Relaxed structures from a DFT study of these cases:
- H2 adsorbed on AlN(0001), with NH2 on three in four of the top Al atoms and NH3 on the rest, carrying the product of Ru(C6H6)(chd) → Ru(C6H6)* + chd
- the reaction Ru(C6H6)* + H2 → Ru(C6H6)(H2) (which leaves the surface, with the co-reactant's H-H bond parted) on AlN(0001), with NH2 on three in four of the top Al atoms and NH3 on the rest, carrying the product of Ru(C6H6)(chd) → Ru(C6H6)* + chd
- the reaction Ru(C6H6)* + H2 → RuH(C6H6·H)* on AlN(0001), with NH2 on three in four of the top Al atoms and NH3 on the rest, carrying the product of Ru(C6H6)(chd) → Ru(C6H6)* + chd
- the reaction Ru(C6H6)* + H2 → Ru(H2)* + C6H6 (with the co-reactant's H-H bond parted) on AlN(0001), with NH2 on three in four of the top Al atoms and NH3 on the rest, carrying the product of Ru(C6H6)(chd) → Ru(C6H6)* + chd

They can include metastable forms and reference structures, such as a clean host or a free molecule. Learned potentials proposed many of the starting structures, and made any amorphous part.

A slab (Al48C6H44N60Ru), relaxed in r2SCAN+rVV10 with the first 57 atoms held:
159
Lattice="10.7517 0 0 -5.3759 9.3113 0 0 0 30" pbc="T T F"
H 1.787 0.009 6
H -0.886 1.552 6
H 1.786 3.095 6
H 7.163 3.113 6
H 4.49 4.656 6
H 1.787 6.216 6
H 7.163 6.199 6
H -0.885 7.759 6
H 1.787 9.303 6
N 7.169 0.002 7.022
N 4.48 1.552 7.023
N 9.854 1.552 7.022
N 1.793 3.106 7.022
N 7.169 3.103 7.022
N -0.896 4.656 7.023
N 4.478 4.656 7.022
N -3.583 6.209 7.023
N 1.793 6.206 7.022
N -0.897 7.76 7.023
N 4.48 7.759 7.023
N -3.583 9.31 7.023
Al 3.621 0.063 7.587
Al 0.896 1.552 7.617
Al 6.199 1.552 7.587
Al 3.62 3.04 7.587
Al -1.755 3.167 7.587
Al 0.823 4.656 7.587
Al 6.272 4.656 7.617
Al -1.755 6.144 7.587
Al 3.62 6.271 7.587
Al 0.896 7.76 7.617
Al 6.199 7.759 7.587
Al 3.621 9.248 7.587
N 3.584 0 9.482
N 8.96 0 9.482
N 0.896 1.552 9.482
N 6.272 1.552 9.482
N -1.792 3.104 9.482
N 3.584 3.104 9.482
N 0.896 4.656 9.482
N 6.272 4.656 9.482
N -1.792 6.208 9.482
N 3.584 6.208 9.482
N -4.48 7.759 9.482
N 0.896 7.759 9.482
Al 1.792 0 10.07
Al 7.168 0 10.07
Al -0.896 1.552 10.07
Al 4.48 1.552 10.07
Al 1.792 3.104 10.07
Al 7.168 3.104 10.07
Al -0.896 4.656 10.07
Al 4.48 4.656 10.07
Al -3.584 6.208 10.07
Al 1.792 6.208 10.07
Al -0.896 7.759 10.07
Al 4.48 7.759 10.07
N 1.791 0.005 11.955
N 7.164 -0.001 11.959
N -0.894 1.552 11.96
N 4.48 1.554 11.963
N 1.787 3.098 11.952
N 7.167 3.109 11.961
N -0.899 4.656 11.971
N 4.487 4.654 11.954
N 1.792 6.21 11.954
N 7.169 6.203 11.96
N -0.891 7.758 11.955
N 4.48 7.761 11.965
Al 8.955 0.005 12.559
Al 0.894 1.552 12.578
Al 6.275 1.558 12.562
Al 3.577 3.11 12.555
Al 8.955 3.097 12.566
Al 0.904 4.653 12.551
Al 6.271 4.656 12.583
Al -1.794 6.216 12.564
Al 3.585 6.199 12.552
Al -4.471 7.759 12.552
Al 0.897 7.757 12.566
Al -1.792 9.308 12.551
N 3.567 3.111 14.437
N 0.903 4.656 14.433
N 3.591 6.197 14.439
N -4.47 7.758 14.437
N 0.899 7.755 14.45
N -1.789 9.306 14.436
N 0.891 1.547 14.463
N 6.273 1.561 14.455
N 8.96 3.097 14.464
N 6.272 4.661 14.471
N -1.785 6.225 14.468
N 3.572 9.307 14.453
Al -0.888 4.657 14.949
Al 4.472 1.561 14.966
Al 4.483 7.751 14.951
Al 1.793 0 15.054
Al 9.853 1.538 15.087
Al 1.778 3.103 15.073
Al 7.173 3.116 15.097
Al 4.478 4.644 15.076
Al -3.585 6.214 15.075
Al 1.803 6.208 15.054
Al -0.873 7.783 15.063
Al 1.774 9.304 15.051
N 1.845 0.061 16.919
N 7.161 0.109 16.939
N 9.918 1.421 16.949
N 4.338 1.592 16.873
N 1.6 3.151 16.917
N 7.217 3.164 16.939
N 4.485 4.5 16.925
N -0.808 4.725 16.903
N 1.704 6.209 16.894
N 7.036 6.206 16.943
N 4.559 7.75 16.9
N -0.889 7.92 16.968
H 7.146 1.125 17.092
H 3.417 1.191 17.122
H 0.011 5.327 17.148
H 4.413 2.569 17.186
H 5.395 7.188 17.164
H -1.72 8.467 17.194
H 4.675 8.73 17.207
H 1.071 0.609 17.274
H -0.101 2.018 17.33
H -0.581 3.797 17.255
H -1.683 5.043 17.31
H 7.041 5.24 17.271
H 3.723 7.339 17.311
H 2.696 9.139 17.28
H 1.618 4.057 17.362
H 3.598 4.319 17.375
H -1.065 7.018 17.391
H 1.363 7.035 17.412
H -3.628 8.488 17.4
H 5.012 1 17.454
H 9.098 1.503 17.53
H 2.033 2.481 17.535
H 7.999 2.994 17.547
H 6.376 3.317 17.479
H 5.024 5.135 17.496
H 2.445 5.81 17.454
H -3.069 6.72 17.526
Ru 0.483 8.712 18.524
H -0.106 0.534 19.504
H 7.598 1.185 20.107
H 2.975 8.128 20.129
H -0.03 0.377 20.228
C 6.856 0.395 20.174
H -1.142 6.836 20.183
C -0.397 7.627 20.212
C 1.911 8.343 20.169
C -0.843 8.984 20.238
H -1.906 9.198 20.235
C 5.479 0.727 20.255
H 5.16 1.763 20.308
H 1.299 6.255 20.333
C 0.978 7.289 20.276

A slab (Al48C6H42N60Ru, net moment 0.5 μB), relaxed in r2SCAN+rVV10 with the first 57 atoms held:
157
Lattice="10.7517 0 0 -5.3759 9.3113 0 0 0 30" pbc="T T F"
H 1.787 0.009 6
H -0.886 1.552 6
H 1.786 3.095 6
H 7.163 3.113 6
H 4.49 4.656 6
H 1.787 6.216 6
H 7.163 6.199 6
H -0.885 7.759 6
H 1.787 9.303 6
N 7.169 0.002 7.022
N 4.48 1.552 7.023
N 9.854 1.552 7.022
N 1.793 3.106 7.022
N 7.169 3.103 7.022
N -0.896 4.656 7.023
N 4.478 4.656 7.022
N -3.583 6.209 7.023
N 1.793 6.206 7.022
N -0.897 7.76 7.023
N 4.48 7.759 7.023
N -3.583 9.31 7.023
Al 3.621 0.063 7.587
Al 0.896 1.552 7.617
Al 6.199 1.552 7.587
Al 3.62 3.04 7.587
Al -1.755 3.167 7.587
Al 0.823 4.656 7.587
Al 6.272 4.656 7.617
Al -1.755 6.144 7.587
Al 3.62 6.271 7.587
Al 0.896 7.76 7.617
Al 6.199 7.759 7.587
Al 3.621 9.248 7.587
N 3.584 0 9.482
N 8.96 0 9.482
N 0.896 1.552 9.482
N 6.272 1.552 9.482
N -1.792 3.104 9.482
N 3.584 3.104 9.482
N 0.896 4.656 9.482
N 6.272 4.656 9.482
N -1.792 6.208 9.482
N 3.584 6.208 9.482
N -4.48 7.759 9.482
N 0.896 7.759 9.482
Al 1.792 0 10.07
Al 7.168 0 10.07
Al -0.896 1.552 10.07
Al 4.48 1.552 10.07
Al 1.792 3.104 10.07
Al 7.168 3.104 10.07
Al -0.896 4.656 10.07
Al 4.48 4.656 10.07
Al -3.584 6.208 10.07
Al 1.792 6.208 10.07
Al -0.896 7.759 10.07
Al 4.48 7.759 10.07
N 1.79 0.005 11.956
N 7.164 -0.001 11.959
N -0.894 1.552 11.96
N 4.48 1.554 11.963
N 1.787 3.097 11.952
N 7.167 3.109 11.961
N -0.899 4.656 11.971
N 4.487 4.654 11.954
N 1.792 6.21 11.954
N 7.169 6.203 11.96
N -0.891 7.758 11.955
N 4.48 7.761 11.965
Al 8.955 0.005 12.559
Al 0.894 1.552 12.578
Al 6.274 1.557 12.562
Al 3.577 3.11 12.556
Al 8.955 3.096 12.566
Al 0.904 4.653 12.55
Al 6.271 4.656 12.583
Al -1.794 6.217 12.564
Al 3.585 6.199 12.552
Al -4.471 7.759 12.552
Al 0.897 7.758 12.566
Al -1.793 9.308 12.552
N 3.567 3.111 14.437
N 0.903 4.656 14.432
N 3.591 6.198 14.439
N -4.47 7.758 14.438
N 0.898 7.754 14.45
N -1.789 9.306 14.438
N 0.89 1.547 14.463
N 6.272 1.561 14.454
N 8.96 3.097 14.464
N 6.272 4.661 14.47
N -1.785 6.225 14.468
N 3.572 9.308 14.452
Al -0.888 4.656 14.947
Al 4.473 1.56 14.967
Al 4.483 7.752 14.951
Al 1.792 0 15.055
Al 9.853 1.538 15.089
Al 1.777 3.103 15.074
Al 7.174 3.115 15.096
Al 4.479 4.644 15.076
Al -3.585 6.212 15.074
Al 1.802 6.207 15.052
Al -0.874 7.782 15.063
Al 1.774 9.304 15.052
N 1.84 0.058 16.92
N 7.157 0.108 16.937
N 4.34 1.585 16.874
N 1.602 3.145 16.917
N 7.204 3.122 16.939
N 4.483 4.499 16.925
N -0.799 4.729 16.9
N 1.698 6.2 16.893
N 7.038 6.202 16.943
N 4.554 7.755 16.901
N 9.907 1.417 16.951
N -0.887 7.913 16.968
H 7.14 1.128 17.088
H 3.416 1.189 17.121
H 0.033 5.324 17.135
H 4.419 2.558 17.194
H 5.391 7.198 17.168
H -1.718 8.456 17.204
H 4.663 8.738 17.207
H 1.057 0.592 17.28
H -0.109 2.007 17.338
H -0.582 3.8 17.256
H -1.665 5.066 17.311
H 7.025 5.241 17.279
H 3.719 7.34 17.31
H 2.693 9.145 17.28
H 1.62 4.043 17.377
H 3.594 4.299 17.364
H 2.44 5.796 17.447
H -1.054 7.009 17.391
H 1.373 7.032 17.412
H -3.622 8.479 17.392
H 5.009 0.986 17.457
H 9.077 1.528 17.512
H 2.02 2.461 17.53
H 8.003 3.079 17.548
H 6.369 3.335 17.468
H 5 5.146 17.502
H -3.063 6.71 17.527
Ru 0.489 8.707 18.524
H 7.311 1.408 20.124
C 1.964 8.541 20.135
H 3.048 8.502 20.059
C 6.703 0.51 20.178
H -0.804 6.562 20.179
C -0.191 7.459 20.206
C 5.293 0.613 20.284
H 1.703 6.376 20.302
C 1.218 7.344 20.256
C -0.845 8.731 20.254
H -1.929 8.774 20.258
H 4.809 1.582 20.362

A slab (Al48H38N60Ru), relaxed in r2SCAN+rVV10 with the first 57 atoms held:
147
Lattice="10.7517 0 0 -5.3759 9.3113 0 0 0 30" pbc="T T F"
H 1.787 0.009 6
H -0.886 1.552 6
H 1.786 3.095 6
H 7.163 3.113 6
H 4.49 4.656 6
H 1.787 6.216 6
H 7.163 6.199 6
H -0.885 7.759 6
H 1.787 9.303 6
N 7.169 0.002 7.022
N 4.48 1.552 7.023
N 9.854 1.552 7.022
N 1.793 3.106 7.022
N 7.169 3.103 7.022
N -0.896 4.656 7.023
N 4.478 4.656 7.022
N -3.583 6.209 7.023
N 1.793 6.206 7.022
N -0.897 7.76 7.023
N 4.48 7.759 7.023
N -3.583 9.31 7.023
Al 3.621 0.063 7.587
Al 0.896 1.552 7.617
Al 6.199 1.552 7.587
Al 3.62 3.04 7.587
Al -1.755 3.167 7.587
Al 0.823 4.656 7.587
Al 6.272 4.656 7.617
Al -1.755 6.144 7.587
Al 3.62 6.271 7.587
Al 0.896 7.76 7.617
Al 6.199 7.759 7.587
Al 3.621 9.248 7.587
N 3.584 0 9.482
N 8.96 0 9.482
N 0.896 1.552 9.482
N 6.272 1.552 9.482
N -1.792 3.104 9.482
N 3.584 3.104 9.482
N 0.896 4.656 9.482
N 6.272 4.656 9.482
N -1.792 6.208 9.482
N 3.584 6.208 9.482
N -4.48 7.759 9.482
N 0.896 7.759 9.482
Al 1.792 0 10.07
Al 7.168 0 10.07
Al -0.896 1.552 10.07
Al 4.48 1.552 10.07
Al 1.792 3.104 10.07
Al 7.168 3.104 10.07
Al -0.896 4.656 10.07
Al 4.48 4.656 10.07
Al -3.584 6.208 10.07
Al 1.792 6.208 10.07
Al -0.896 7.759 10.07
Al 4.48 7.759 10.07
N 1.788 3.099 11.949
N 4.484 4.654 11.949
N 1.792 6.21 11.947
N -0.894 7.759 11.948
N 1.79 0.006 11.95
N 7.165 -0.001 11.954
N -0.893 1.552 11.952
N 4.48 1.554 11.953
N 7.167 3.11 11.952
N -0.896 4.654 11.962
N 7.167 6.204 11.951
N 4.481 7.759 11.957
Al 3.584 0 12.559
Al 8.961 0.004 12.561
Al 0.894 1.553 12.586
Al 6.272 1.56 12.562
Al 3.579 3.107 12.566
Al 8.957 3.096 12.569
Al 0.905 4.654 12.562
Al 6.269 4.657 12.585
Al -1.795 6.212 12.562
Al 3.584 6.2 12.562
Al -4.472 7.76 12.559
Al 0.895 7.756 12.567
N 3.588 0 14.437
N 6.272 1.565 14.445
N 3.572 3.103 14.445
N 0.905 4.661 14.443
N 3.585 6.201 14.444
N -4.471 7.761 14.438
N 0.89 7.755 14.443
N 3.581 9.307 14.447
N 0.891 1.551 14.466
N 8.961 3.096 14.457
N 6.267 4.662 14.463
N -1.789 6.214 14.451
Al 4.482 1.555 14.999
Al -0.891 4.654 14.961
Al 4.484 7.751 14.974
Al 1.776 9.305 15.023
Al 1.795 0.003 15.067
Al 9.852 1.54 15.102
Al 1.782 3.105 15.085
Al 7.172 3.121 15.098
Al 4.477 4.644 15.088
Al -3.586 6.211 15.077
Al 1.795 6.219 15.075
Al -0.89 7.772 15.062
N 1.857 0.073 16.924
N 7.209 0.119 16.894
N 4.4 1.579 16.917
N 1.628 3.151 16.922
N 7.258 3.209 16.928
N 4.486 4.501 16.924
N -0.813 4.717 16.908
N 1.69 6.233 16.922
N 7.031 6.204 16.935
N 4.587 7.738 16.919
N -0.917 7.884 16.934
N -0.819 1.45 16.952
H 7.187 1.128 17.072
H 3.486 1.175 17.18
H 4.45 2.564 17.212
H -0.004 5.328 17.168
H 5.43 7.165 17.157
H -1.704 8.454 17.239
H 4.732 8.707 17.238
H 2.739 9.145 17.239
H 1.077 0.609 17.285
H -0.067 2.014 17.342
H -0.594 3.785 17.255
H -1.695 5.017 17.314
H 7.051 5.237 17.263
H 1.605 4.036 17.407
H 3.619 4.285 17.395
H 2.427 5.746 17.418
H -1.026 7.001 17.416
H 1.581 7.123 17.444
H 3.773 7.343 17.387
H -3.588 8.503 17.415
H 5.101 1.026 17.523
H 2.05 2.466 17.531
H 8.035 2.882 17.478
H 6.433 3.259 17.508
H 5.05 5.094 17.515
H -3.062 6.722 17.5
H 9.179 1.402 17.619
Ru 0.617 8.711 18.409
H 6.279 0.702 19.241
H 1.896 8.697 19.356

A slab (Al48H38N60Ru), relaxed in r2SCAN+rVV10 with the first 57 atoms held:
147
Lattice="10.7517 0 0 -5.3759 9.3113 0 0 0 30" pbc="T T F"
H 1.787 0.009 6
H -0.886 1.552 6
H 1.786 3.095 6
H 7.163 3.113 6
H 4.49 4.656 6
H 1.787 6.216 6
H 7.163 6.199 6
H -0.885 7.759 6
H 1.787 9.303 6
N 7.169 0.002 7.022
N 4.48 1.552 7.023
N 9.854 1.552 7.022
N 1.793 3.106 7.022
N 7.169 3.103 7.022
N -0.896 4.656 7.023
N 4.478 4.656 7.022
N -3.583 6.209 7.023
N 1.793 6.206 7.022
N -0.897 7.76 7.023
N 4.48 7.759 7.023
N -3.583 9.31 7.023
Al 3.621 0.063 7.587
Al 0.896 1.552 7.617
Al 6.199 1.552 7.587
Al 3.62 3.04 7.587
Al -1.755 3.167 7.587
Al 0.823 4.656 7.587
Al 6.272 4.656 7.617
Al -1.755 6.144 7.587
Al 3.62 6.271 7.587
Al 0.896 7.76 7.617
Al 6.199 7.759 7.587
Al 3.621 9.248 7.587
N 3.584 0 9.482
N 8.96 0 9.482
N 0.896 1.552 9.482
N 6.272 1.552 9.482
N -1.792 3.104 9.482
N 3.584 3.104 9.482
N 0.896 4.656 9.482
N 6.272 4.656 9.482
N -1.792 6.208 9.482
N 3.584 6.208 9.482
N -4.48 7.759 9.482
N 0.896 7.759 9.482
Al 1.792 0 10.07
Al 7.168 0 10.07
Al -0.896 1.552 10.07
Al 4.48 1.552 10.07
Al 1.792 3.104 10.07
Al 7.168 3.104 10.07
Al -0.896 4.656 10.07
Al 4.48 4.656 10.07
Al -3.584 6.208 10.07
Al 1.792 6.208 10.07
Al -0.896 7.759 10.07
Al 4.48 7.759 10.07
N -0.887 1.551 11.948
N 7.167 3.113 11.95
N -0.896 7.756 11.95
N 1.791 0.004 11.955
N 7.165 0 11.951
N 4.477 1.553 11.957
N 1.791 3.101 11.955
N -0.896 4.656 11.959
N 4.484 4.652 11.957
N 1.795 6.21 11.95
N 7.16 6.207 11.955
N 4.483 7.755 11.956
Al 8.965 0.001 12.546
Al 0.899 1.552 12.585
Al 6.273 1.563 12.551
Al 3.581 3.106 12.573
Al 8.958 3.096 12.556
Al 0.902 4.657 12.559
Al 6.271 4.658 12.59
Al -1.803 6.209 12.563
Al 3.587 6.201 12.567
Al -4.475 7.764 12.574
Al 0.892 7.756 12.56
Al -1.792 9.307 12.564
N 6.277 1.568 14.433
N 8.964 3.089 14.436
N 0.898 4.667 14.443
N -1.811 6.202 14.447
N 0.892 7.758 14.435
N -1.779 9.304 14.448
N 3.587 9.307 14.422
N 0.9 1.556 14.466
N 3.579 3.096 14.464
N 6.271 4.657 14.473
N 3.588 6.199 14.456
N -4.48 7.776 14.464
Al 4.495 1.542 14.994
Al -0.901 4.652 14.961
Al 4.471 7.757 14.996
Al 1.79 9.309 14.981
Al 1.808 0.015 15.09
Al 9.858 1.541 15.068
Al 1.784 3.113 15.084
Al 7.185 3.114 15.084
Al 4.481 4.639 15.1
Al 1.79 6.221 15.061
Al 7.148 6.215 15.098
Al -0.893 7.742 15.068
N 7.231 0.119 16.846
N 1.966 0.143 16.932
N -0.769 1.42 16.916
N 4.478 1.544 16.947
N 1.642 3.134 16.938
N 7.283 3.276 16.929
N 4.572 4.511 16.944
N -0.901 4.599 16.9
N 1.884 6.221 16.934
N 6.98 6.285 16.938
N -0.877 7.592 16.902
N 4.444 7.847 16.939
H 8.194 0.194 17.142
H 6.85 1.015 17.126
H 3.508 1.272 17.182
H 4.638 2.516 17.244
H -0.134 3.974 17.199
H -1.822 4.212 17.18
H 2.801 5.885 17.209
H 4.713 8.827 17.162
H 0.015 1.973 17.252
H 6.409 3.595 17.337
H -0.769 5.536 17.286
H 1.237 5.557 17.339
H -1.691 7.139 17.302
H 5.164 7.211 17.295
H 1.889 2.252 17.374
H 5.202 5.169 17.39
H -3.611 7.154 17.427
H -2.754 8.836 17.389
H 1.154 0.258 17.522
H 5.073 0.917 17.516
H 2.066 3.868 17.482
H 7.281 5.509 17.512
H 3.558 7.697 17.466
H 9.229 1.623 17.555
H 7.672 2.594 17.563
H 3.806 4.32 17.569
H -0.661 8.387 17.553
Ru 1.154 7.993 18.148
H 2.466 8.303 19.016
H 0.547 9.211 19.056

A slab (Al48C6H44N60Ru), relaxed in r2SCAN+rVV10 with the first 57 atoms held:
159
Lattice="10.7517 0 0 -5.3759 9.3113 0 0 0 30" pbc="T T F"
H 1.787 0.009 6
H -0.886 1.552 6
H 1.786 3.095 6
H 7.163 3.113 6
H 4.49 4.656 6
H 1.787 6.216 6
H 7.163 6.199 6
H -0.885 7.759 6
H 1.787 9.303 6
N 7.169 0.002 7.022
N 4.48 1.552 7.023
N 9.854 1.552 7.022
N 1.793 3.106 7.022
N 7.169 3.103 7.022
N -0.896 4.656 7.023
N 4.478 4.656 7.022
N -3.583 6.209 7.023
N 1.793 6.206 7.022
N -0.897 7.76 7.023
N 4.48 7.759 7.023
N -3.583 9.31 7.023
Al 3.621 0.063 7.587
Al 0.896 1.552 7.617
Al 6.199 1.552 7.587
Al 3.62 3.04 7.587
Al -1.755 3.167 7.587
Al 0.823 4.656 7.587
Al 6.272 4.656 7.617
Al -1.755 6.144 7.587
Al 3.62 6.271 7.587
Al 0.896 7.76 7.617
Al 6.199 7.759 7.587
Al 3.621 9.248 7.587
N 3.584 0 9.482
N 8.96 0 9.482
N 0.896 1.552 9.482
N 6.272 1.552 9.482
N -1.792 3.104 9.482
N 3.584 3.104 9.482
N 0.896 4.656 9.482
N 6.272 4.656 9.482
N -1.792 6.208 9.482
N 3.584 6.208 9.482
N -4.48 7.759 9.482
N 0.896 7.759 9.482
Al 1.792 0 10.07
Al 7.168 0 10.07
Al -0.896 1.552 10.07
Al 4.48 1.552 10.07
Al 1.792 3.104 10.07
Al 7.168 3.104 10.07
Al -0.896 4.656 10.07
Al 4.48 4.656 10.07
Al -3.584 6.208 10.07
Al 1.792 6.208 10.07
Al -0.896 7.759 10.07
Al 4.48 7.759 10.07
N 1.791 0.005 11.956
N 7.164 -0.001 11.959
N -0.894 1.552 11.96
N 4.48 1.554 11.963
N 1.787 3.097 11.952
N 7.166 3.109 11.96
N -0.899 4.656 11.971
N 4.487 4.654 11.954
N 1.792 6.21 11.954
N 7.169 6.203 11.96
N -0.891 7.758 11.955
N 4.48 7.76 11.965
Al 8.955 0.004 12.558
Al 0.895 1.552 12.578
Al 6.274 1.558 12.562
Al 3.577 3.11 12.555
Al 8.955 3.096 12.565
Al 0.904 4.653 12.551
Al 6.271 4.656 12.584
Al -1.793 6.217 12.565
Al 3.585 6.199 12.553
Al -4.472 7.759 12.553
Al 0.897 7.758 12.566
Al -1.792 9.307 12.553
N 3.567 3.111 14.437
N 0.903 4.656 14.433
N 3.59 6.197 14.439
N -4.471 7.759 14.439
N 0.899 7.755 14.45
N -1.788 9.305 14.438
N 0.891 1.547 14.463
N 6.273 1.563 14.454
N 8.96 3.097 14.463
N 6.272 4.661 14.471
N -1.784 6.225 14.469
N 3.572 9.307 14.451
Al -0.888 4.656 14.949
Al 4.473 1.561 14.966
Al 4.482 7.752 14.952
Al 1.774 9.306 15.049
Al 1.793 0 15.056
Al 9.853 1.537 15.086
Al 1.778 3.103 15.074
Al 7.174 3.117 15.097
Al 4.479 4.644 15.077
Al -3.585 6.214 15.076
Al 1.802 6.207 15.054
Al -0.872 7.782 15.066
N 1.847 0.058 16.922
N 7.163 0.121 16.935
N 9.922 1.418 16.946
N 4.338 1.587 16.873
N 1.602 3.148 16.918
N 7.217 3.164 16.939
N 4.486 4.498 16.925
N -0.807 4.724 16.901
N 1.699 6.202 16.894
N 7.037 6.206 16.944
N 4.557 7.753 16.903
N -0.877 7.913 16.972
H 7.146 1.139 17.082
H 3.415 1.189 17.119
H 0.018 5.322 17.144
H 4.418 2.561 17.191
H 5.392 7.191 17.167
H -1.706 8.46 17.209
H 4.674 8.735 17.207
H 1.067 0.594 17.283
H -0.091 2.013 17.317
H -0.588 3.796 17.258
H -1.678 5.049 17.31
H 7.042 5.239 17.269
H 3.721 7.345 17.317
H 2.699 9.158 17.275
H 1.616 4.052 17.369
H 3.6 4.313 17.375
H 2.446 5.803 17.445
H -1.047 7.011 17.397
H 1.379 7.037 17.411
H -3.617 8.478 17.392
H 5.005 0.985 17.455
H 9.106 1.515 17.53
H 2.037 2.476 17.533
H 6.375 3.319 17.477
H 5.023 5.136 17.496
H -3.061 6.716 17.524
H 7.999 3.005 17.551
Ru 0.501 8.716 18.525
H -0.752 2.79 19.638
H -1.255 3.204 19.997
H 7.048 1.591 20.137
C 1.968 8.744 20.142
H 3.048 8.837 20.064
C 6.556 0.625 20.182
H -0.526 6.426 20.202
C -0.031 7.394 20.217
H -1.916 8.486 20.236
C -0.835 8.576 20.246
C 5.143 0.547 20.277
H 4.537 1.444 20.346
H 1.985 6.563 20.321
C 1.379 7.46 20.264

A slab (Al48C6H44N60Ru), relaxed in r2SCAN+rVV10 with the first 57 atoms held:
159
Lattice="10.7517 0 0 -5.3759 9.3113 0 0 0 30" pbc="T T F"
H 1.787 0.009 6
H -0.886 1.552 6
H 1.786 3.095 6
H 7.163 3.113 6
H 4.49 4.656 6
H 1.787 6.216 6
H 7.163 6.199 6
H -0.885 7.759 6
H 1.787 9.303 6
N 7.169 0.002 7.022
N 4.48 1.552 7.023
N 9.854 1.552 7.022
N 1.793 3.106 7.022
N 7.169 3.103 7.022
N -0.896 4.656 7.023
N 4.478 4.656 7.022
N -3.583 6.209 7.023
N 1.793 6.206 7.022
N -0.897 7.76 7.023
N 4.48 7.759 7.023
N -3.583 9.31 7.023
Al 3.621 0.063 7.587
Al 0.896 1.552 7.617
Al 6.199 1.552 7.587
Al 3.62 3.04 7.587
Al -1.755 3.167 7.587
Al 0.823 4.656 7.587
Al 6.272 4.656 7.617
Al -1.755 6.144 7.587
Al 3.62 6.271 7.587
Al 0.896 7.76 7.617
Al 6.199 7.759 7.587
Al 3.621 9.248 7.587
N 3.584 0 9.482
N 8.96 0 9.482
N 0.896 1.552 9.482
N 6.272 1.552 9.482
N -1.792 3.104 9.482
N 3.584 3.104 9.482
N 0.896 4.656 9.482
N 6.272 4.656 9.482
N -1.792 6.208 9.482
N 3.584 6.208 9.482
N -4.48 7.759 9.482
N 0.896 7.759 9.482
Al 1.792 0 10.07
Al 7.168 0 10.07
Al -0.896 1.552 10.07
Al 4.48 1.552 10.07
Al 1.792 3.104 10.07
Al 7.168 3.104 10.07
Al -0.896 4.656 10.07
Al 4.48 4.656 10.07
Al -3.584 6.208 10.07
Al 1.792 6.208 10.07
Al -0.896 7.759 10.07
Al 4.48 7.759 10.07
N 1.791 0.005 11.956
N 7.164 -0.001 11.96
N -0.894 1.552 11.96
N 4.48 1.553 11.962
N 1.787 3.097 11.952
N 7.167 3.109 11.96
N -0.9 4.656 11.971
N 4.487 4.654 11.954
N 1.792 6.211 11.953
N 7.169 6.203 11.96
N -0.891 7.758 11.955
N 4.48 7.761 11.965
Al 0.904 4.653 12.55
Al 8.955 0.005 12.559
Al 0.894 1.551 12.579
Al 6.274 1.558 12.562
Al 3.577 3.11 12.555
Al 8.955 3.096 12.566
Al 6.271 4.656 12.584
Al -1.794 6.217 12.565
Al 3.585 6.199 12.552
Al -4.472 7.759 12.552
Al 0.897 7.758 12.566
Al -1.792 9.308 12.553
N 3.568 3.11 14.436
N 0.903 4.656 14.43
N 3.591 6.197 14.438
N -4.471 7.759 14.438
N 0.898 7.755 14.45
N -1.788 9.306 14.439
N 0.89 1.546 14.464
N 6.273 1.562 14.454
N 8.961 3.097 14.464
N 6.272 4.661 14.47
N -1.785 6.226 14.468
N 3.572 9.308 14.454
Al -0.888 4.656 14.947
Al 4.473 1.561 14.969
Al 4.483 7.751 14.952
Al 1.773 9.305 15.049
Al 1.794 0 15.055
Al 9.853 1.538 15.091
Al 1.778 3.104 15.072
Al 7.174 3.117 15.097
Al 4.478 4.643 15.076
Al -3.585 6.214 15.075
Al 1.802 6.207 15.052
Al -0.872 7.782 15.067
N 1.843 0.056 16.921
N 7.157 0.114 16.936
N 4.341 1.585 16.878
N 1.602 3.151 16.912
N 7.217 3.163 16.938
N 4.487 4.497 16.924
N -0.808 4.721 16.9
N 1.702 6.201 16.891
N 7.036 6.205 16.944
N 4.555 7.749 16.902
N 9.918 1.422 16.952
N -0.881 7.913 16.975
H 7.139 1.13 17.088
H 3.415 1.194 17.122
H 0.015 5.32 17.146
H 4.422 2.56 17.195
H -0.587 3.79 17.246
H 5.39 7.187 17.168
H -1.709 8.463 17.207
H 4.671 8.73 17.211
H 1.057 0.591 17.275
H -0.099 2.01 17.341
H -1.682 5.042 17.308
H 7.041 5.237 17.267
H 3.718 7.339 17.312
H 2.694 9.149 17.275
H 1.616 4.053 17.366
H 3.604 4.308 17.377
H 2.447 5.799 17.444
H -1.059 7.011 17.397
H 1.374 7.03 17.412
H -3.624 8.477 17.391
H 5.004 0.982 17.464
H 9.101 1.493 17.539
H 2.02 2.475 17.532
H 8.002 2.993 17.544
H 6.379 3.317 17.481
H 5.027 5.131 17.495
H -3.065 6.715 17.526
Ru 0.502 8.704 18.53
H 2.22 1.24 19.495
H 2.02 1.717 20.031
H 3.091 8.6 20.029
H 7.249 1.449 20.139
C 2.007 8.585 20.119
C 6.686 0.522 20.188
H -0.653 6.467 20.173
C -0.086 7.394 20.202
C 1.327 7.35 20.236
C 5.274 0.551 20.316
H 1.863 6.408 20.269
H -1.885 8.616 20.307
C -0.801 8.63 20.281
H 4.741 1.491 20.415
